crystal & space group & case & functional & remark & result \\
\hline
gallium mononitride & - & Nᵢ center, charge -1, Cs symmetry, atom: the defect's N, with 1 N and 3 Ga as neighbours & r²SCAN & - & highest single-atom vibrational wavenumber with all other atoms frozen 814 cm⁻¹; single-atom vibrational frequency along the axis of intermediate stiffness with all other atoms frozen 782 cm⁻¹; ν̃_E (softest axis, all other atoms fixed) 402 cm⁻¹ \\
aluminium nitride & - & B_Al-Nᵢ associate, net charge +3 e & r²SCAN & - & q_Bader(N) for one atom 0.7 Å from the defect center -0.48 e; q_Bader(N) for one atom 1.7 Å from the defect center -1.02 e; average Bader charge of 2 N atoms 1.8 Å from the defect center (lower-valued of 2 types at that distance) -2.30 e; Bader charge of one N atom 1.8 Å from the defect center (higher value of the 2 types at that distance) -1.22 e; q_Bader(N) for one atom 3.1 Å from the defect center -2.38 e; q_Bader(Al) for one atom 3.1 Å from the defect center 2.38 e \\
rearranged form of α-cristobalite SiO2(101) with NH2, after replacing 0.6 NH2 per nm² by Cl & - & reaction NH2(surface) + HCl(g) → Cl(surface) + NH3(g), surface unit cell of 1.63 nm² & HSE06//r²SCAN+rVV10 & not checked against measurements; the surface is metastable, as it has a lower form & cumulative average reaction energy up to this coverage, starting from zero -0.26 eV \\
isolated neutral Ti–Ni diatomic system & - & lowest unrestricted SCF solution located & scalar-relativistic r²SCAN & - & ⟨S²⟩ at 1.8 Å 2.03 \\
electron-induced dipolar dissociation of gaseous RhF₂(OH) into F⁻ and RhF(OH)⁺ & - & - & ωB97M-V//ωB97X-D3(BJ) & not checked against measurements & 0 K thermochemical limit for the reaction 9.42 eV \\
the reaction SiF* + H* → HF* + Si* on Ni-terminated δ-Ni2Si(100) (axes b < a < c) & - & - & r²SCAN+rVV10//rev-vdW-DF2 & the same calculation in rev-vdW-DF2 missed its lab check & reaction barrier referenced to the separately adsorbed reactants 1.83 eV \\
SiICH₂CHCH₂(a) → CH₂CHCH₂(a) + SiI(a), CoSi(100), Co/Si termination & - & - & rev-vdW-DF2 & this method missed its lab check & reaction barrier measured from the adsorbed reactant 0.96 eV \\
4H-SiC(0001̄) with a single hydrogen atom chemisorbed on each first-layer C atom & - & etch step (*Si)3CH + H2O(g) → (*Si)3C(OH) + H2(g) (H2O replacing H), 0.98 nm² supercell & HSE06-D3(BJ)//r²SCAN+rVV10 with a CCSD(T) cluster correction & not checked against measurements; on the hexagonally stacked one of this polytype's two terraces & adsorption energy of the pre-reaction complex (negative if exothermic) -0.14 eV; E_rxn (non-interacting products minus non-interacting reactants) 1.54 eV; energy of reaction from infinitely separated reactants to surface-bound products prior to desorption 1.47 eV; E_des of the gaseous product 0.06 eV \\
RhCl(CO)₂···(CH₃)₃CNH₂ reactant complex on the gas-phase protonolysis pathway to Rh((CH₃)₃CNH)(CO)₂ + HCl & - & in the singlet electronic state & ωB97M-V//ωB97X-D3(BJ) & not checked against measurements & enthalpy change from the free reactants at 298 K -170.6 kJ/mol \\
Ta(N(CH3)2) adsorbed on N-terminated ε-TaN(10-11) & - & - & rev-vdW-DF2 & - & total net Bader charge summed over the adsorbate atoms 0.89 e; work function change upon adsorption at one adsorbate per 1.12 nm² -0.52 eV; top harmonic vibrational frequency of the adsorbed species 3007 cm⁻¹ \\
SiHCl/Mo(321) & - & - & rev-vdW-DF2 & - & total net Bader charge summed over the adsorbate atoms -0.61 e; work function change upon adsorption at one adsorbate per 1.11 nm² 0.34 eV; top harmonic vibrational frequency of the adsorbed species 1392 cm⁻¹ \\
surface reaction CH(ads) + O(ads) → OH(ads) + C(ads) on Cu(111) & - & - & harmonic transition-state theory on RPBE//rev-vdW-DF2 & - & log10 of the forward rate coefficient in s⁻¹ per surface site at 200 °C, for unit coverages of the reactants -3.9; log10 of the forward rate coefficient in s⁻¹ per surface site at 300 °C, for unit coverages of the reactants -0.9; log10 of the forward rate coefficient in s⁻¹ per surface site at 400 °C, for unit coverages of the reactants 1.2; base-10 logarithm of the per-site reverse rate constant in s⁻¹ at 300 °C and unit coverages 5.6 \\
a-In-Zn-O (cation ratio In:Zn = 2:1) & - & O atom (bonded to 2 In and 2 Zn; 3.78 Å from the defect) at interstitial H (charge -1; as a hydroxyl; nearest metals Zn at 2.2 Å, In at 2.6 Å, Zn at 2.9 Å, In at 3.1 Å and In at 3.1 Å) & r²SCAN & such values missed their lab check; a learned potential made the glass; the structure isn't a minimum in HSE06; it may ionize in a larger cell; metals trap two of the electrons, and in HSE06 such forms are almost never as stable as charge +1; includes a lasting rearrangement of the glass & ¹⁷O NMR quadrupolar coupling parameter C_Q -3.15 MHz; electric field gradient asymmetry parameter 0.30 \\
oxygen vacancy in amorphous Ga₂O₃ & - & mean over sites, Fermi level at the conduction band minimum, against ½O₂ & HSE06 (relaxed in HSE06) & a learned potential made the glass; not checked against measurements & formation energy in charge state +2 5.13 eV; formation energy in charge state 0 3.92 eV \\
hexagonal tantalum disilicide & No. 180 & Siᵢ center & PBEsol & not checked against measurements & effective formation energy at 300 °C and exact stoichiometry 4.23 eV \\
gallium monoarsenide & - & Mo_Ga center, -1 charge state, 1 × 10²⁰ defects per cm³, excluding phonon scattering by free carriers & PBEsol (partly with r²SCAN force constants) + T-matrix and Boltzmann transport & the same calculation in r2SCAN missed its lab check on dopants that give free carriers; the defect's scattering is probably a little low; the change in the bonds probably reaches beyond the atoms calculated; from a small supercell, whose images affect the defect strongly; sensitive to a small gap between the defect's levels & k_L (T = 300 K, boundary scattering length 20 nm) 5.33 W/(m·K); k_L (T = 300 K, boundary scattering length 100 nm) 10.8 W/(m·K); k_L (T = 300 K, boundary scattering length 1000 nm) 19.7 W/(m·K) \\
tetragonal perovskite barium metatitanate & - & Co_Ti center & DD-RSH-CAM & the perfect host is probably unstable at 0 K & shortest Co–O bond length, q = -1 1.93 Å; Co displacement from the ideal lattice site, charge state -1 0.02 Å; shortest Co–O bond length, q = -2 2.11 Å; Co displacement from the ideal lattice site, charge state -2 0.09 Å; shortest Co–O bond length, q = -3 2.11 Å; Co displacement from the ideal lattice site, charge state -3 0.06 Å \\
HfO₂(1̄11) (monoclinic, hydroxylated, 2.3 terminal OH nm⁻² + 2.3 bridging OH nm⁻²) & - & Cl atom (bonded to Hf of the surface; accepting an H bond from O) of reacted ZrCl4 (split into Cl3Zr (on Hf and O) and Cl (on Hf)), surface coverage 0.76 nm⁻² & r²SCAN ΔSCF on r²SCAN+rVV10 geometries & its lab check passed, but had no case like this; other products may be lower & Cl 2p3/2 core ionization energy (relative to the vacuum level of the surface with no adsorbate, calibrated using one experimental peak) 202.59 eV \\
vacuum-separated ZrO₂ (101) slab containing 8 cation planes and constructed from the non-centrosymmetric orthorhombic structure (space group Pca2_1) & - & polar axis ∥ c, double-sided H₂O adsorption at 3 per 37 Å² per face & LDA on r²SCAN+rVV10 geometries & not checked against measurements; it may have no barrier to the lower form; sensitive to the arrangement of H; only metastable & vacuum level (VL) offset of the +P face with respect to the −P face -2.32 eV \\
isolated neutral Fe–W diatomic system & - & lowest unrestricted SCF solution located & scalar-relativistic r²SCAN & spin-contaminated, so the true ground state's may differ & twice the total spin projection (2S_z) at 0.7 Å 2; twice the total spin projection (2S_z) at 1.8 Å 2; twice the total spin projection (2S_z) at 2 Å 2 \\
InGaZnO₄ (amorphous, low density, 5.53 g/cm³) & - & O atom (bonded to 2 In, 1 Ga and 1 Zn at 1.85 to 2.24 Å), quenched structure 7, no defects & r²SCAN & such values missed their lab check; a learned potential made the glass & ¹⁷O NMR quadrupolar coupling parameter C_Q 3.46 MHz; electric field gradient asymmetry parameter 0.68 \\
H₂O_ad + O_ad → 2 OH_ad on the mixed Co–Si termination of CoSi₂(110) & - & - & optB88-vdW//rev-vdW-DF2 & the same calculation in rev-vdW-DF2 missed its lab check & reaction barrier referenced to the separately adsorbed reactants 0.16 eV \\
near-interfacial (V_O + F) defect in the a-Al₂O₃/bixbyite In₂O₃(001) heterostructure & - & d_int = 1.9 Å (in a-Al₂O₃, from interface #1) & HSE06 & one site in one model; includes a wider rearrangement of the stack; a lower structure may be missing; not checked against measurements & energy gained by binding a free F atom with the Fermi level at the top of the valence band of bixbyite In₂O₃ 1.97 eV; F binding energy E_b (free-atom reference, positive if bound, E_F at bixbyite In₂O₃ midgap) 3.27 eV; binding energy relative to an isolated F atom with the Fermi level at the conduction band minimum of bixbyite In₂O₃ (positive = bound) 4.57 eV \\
bond cleavage in SiCl₃CH₃* yielding CH₃* and SiCl₃* on a hexagonal MoSi₂(101̄1) surface terminated by Si atoms & - & - & RPBE//rev-vdW-DF2 & not checked against measurements & ΔE_r (each adsorbed species calculated separately) 0.09 eV \\